Formula, Symmetry, Case, Functional, Remark, Result
MgO, Fm-3m, "Nb on Mg's site, net spin 2 μB at charge +1 and 3 μB at charge 0", HSE06 + one-dimensional multiphonon theory, "the carrier changes its orbital on the way; other routes probably dominate; such values missed their lab check badly, and real capture can be far faster", "electron capture cross section by direct multiphonon emission at 300 K for the defect in charge state +1 1.9e-20 cm²; electron capture cross section by direct multiphonon emission at 150 K for the defect in charge state +1 3.4e-20 cm²; electron capture cross section by direct multiphonon emission at 450 K for the defect in charge state +1 1.5e-20 cm²; C_n (300 K, direct multiphonon capture, defect charge q = +1 before capture) 3.7e-13 cm³/s; local Arrhenius activation energy of the electron-capture cross-section σ_n at about 300 K, trap charge +1 before capture -0.02 eV"
Mo, Im-3m, "randomly placed Ga atoms on Mo sites, 3.0 per 100 lattice sites", r2SCAN on PBEsol geometries, -, Fermi-level DOS per atom 0.52 states/(eV atom)
"silicon nitride Si-N scission by OH⁻ with N(CH3)4⁺ (aqueous, cluster model Si(NH2)(OH)2-NH2)", -, "microsolvated by 3 additional H2O, c(preassociated etchant) = 1 mol/L, associative path", ωB97M-V/SMD//B3LYP-D4, this method missed its lab check; ωB97M-V's Si-N barriers are far below those from measured etch rates, gas-phase electronic contribution to the activation free energy at 25 °C 50.7 kJ/mol; continuum solvation term of the activation Gibbs energy ΔG‡ at 25 °C 10.2 kJ/mol; ΔZPE‡ at 25 °C -5.6 kJ/mol; thermal enthalpy term in the activation free energy at 25 °C -0.8 kJ/mol; −TΔ‡S (25 °C) 0.8 kJ/mol
bare (110) facet of GaP, -, "etch step *GaF + HF(g) → *GaF-F + H (on 1 P) (HF splitting its H-F bond; once the site has reacted with 1 HF), 1.25 nm² slab cell", r2SCAN+rVV10, not checked against measurements; other bonds change too; the product isn't quite the equation's, reaction energy relative to the separated reactants -1.01 eV